{"formula": "Mo₄VGe₃", "sg": "C2/c", "xc": "HSE03", "electronic DOS in a window of about ±0.4 eV centered on the Fermi energy [states/eV per atom]": 0.481}
{"formula": "W₃Nb₄", "sg": "P1", "xc": "HSE12", "electronic DOS in a window of about ±0.4 eV centered on the Fermi energy [states/eV per atom]": 0.645}
{"formula": "C15 Ni₂Sc", "xc": "r²SCAN", "electronic DOS in a window of about ±0.4 eV centered on the Fermi energy [states/eV per atom]": 0.768}
{"formula": "La4InGe", "sg": "P21/m", "case": "Ba substituting for La (next to 2 Ge and 1 In), 1 in 16", "xc": "GGA-PBEsol", "electronic DOS in a window of about ±0.4 eV centered on the Fermi energy [states/eV per atom]": 1.127}
{"formula": "parahibbingite (H₃Fe₂O₃Cl)", "case": "Cr substitutional on Fe (4-fold site), 1-in-8 replacement", "xc": "GGA-PBEsol", "electronic DOS in a window of about ±0.4 eV centered on the Fermi energy [states/eV per atom]": 0.528, "spin polarization near EF [%]": -76.10, "total magnetization of the cell [μB]": 31.9, "largest atomic spin magnetic moment [μB]": 3.572}
{"formula": "D019 MoCo3", "sg": "P63/mmc", "case": "W substituting for Mo, 25% W", "xc": "TM", "electronic DOS in a window of about ±0.4 eV centered on the Fermi energy [states/eV per atom]": 0.800, "spin polarization near EF [%]": 1.15, "total magnetization of the cell [μB]": 4.027, "largest atomic spin magnetic moment [μB]": 0.422}
{"formula": "CuRhScSi₂", "sg": "I-4m2", "case": "neutral antisite Si on the Rh sublattice, 25 atoms per supercell", "xc": "r2SCAN+rVV10", "electronic DOS in a window of about ±0.4 eV centered on the Fermi energy [states/eV per atom]": 0.433}
{"formula": "BaMgPdAl", "sg": "R3m", "case": "Ge substituting for Al, 1 in 8", "xc": "GGA-PBEsol", "electronic DOS in a window of about ±0.4 eV centered on the Fermi energy [states/eV per atom]": 0.737}
{"formula": "MnLa₂MgC", "sg": "P4/mmm", "xc": "BEEF-vdW", "electronic DOS in a window of about ±0.4 eV centered on the Fermi energy [states/eV per atom]": 0.865, "spin polarization near EF [%]": -15.79, "largest atomic spin magnetic moment [μB]": 2.723}
{"formula": "Ag₆Ba₂As₅", "sg": "I4/mmm", "case": "neutral Ag vacancy (4-fold site), 26 atoms per supercell", "xc": "r²SCAN", "electronic DOS in a window of about ±0.4 eV centered on the Fermi energy [states/eV per atom]": 0.264}
{"formula": "Ni₃PdFe₅Mn", "sg": "P4mm", "case": "Mo substitutional on Fe (site 2 of 5), dopant: Mo, 20%", "xc": "HSE", "electronic DOS in a window of about ±0.4 eV centered on the Fermi energy [states/eV per atom]": 0.412, "spin polarization near EF [%]": -29.86, "total magnetization of the cell [μB]": 19.16, "largest atomic spin magnetic moment [μB]": 3.928}
{"formula": "AlCu₃", "sg": "P6₃/mmc", "xc": "r²SCAN", "electronic DOS in a window of about ±0.4 eV centered on the Fermi energy [states/eV per atom]": 0.277}
{"formula": "Mg2Zn2S3Se", "sg": "P4/mmm", "xc": "GGA-PBEsol", "electronic DOS in a window of about ±0.4 eV centered on the Fermi energy [states/eV per atom]": 0.174, "Hill-averaged shear modulus GH [GPa]": 50.61, "modulus of elasticity (Hill average) [GPa]": 126.3, "second-order elastic constant C11 [GPa]": 147.4, "second-order elastic constant C12 [GPa]": 48.36, "second-order elastic constant C13 [GPa]": 50.62}
{"formula": "Zr2IrP", "sg": "P-1", "xc": "r²SCAN", "electronic DOS in a window of about ±0.4 eV centered on the Fermi energy [states/eV per atom]": 0.633}
{"formula": "La3Pt2In3", "sg": "P-62m", "case": "Ca substituting for La, 1 in 9", "xc": "GGA-PBEsol", "electronic DOS in a window of about ±0.4 eV centered on the Fermi energy [states/eV per atom]": 0.638}
{"formula": "beta-diniobium carbide", "sg": "P-31m", "xc": "M06-SX", "electronic DOS in a window of about ±0.4 eV centered on the Fermi energy [states/eV per atom]": 0.254}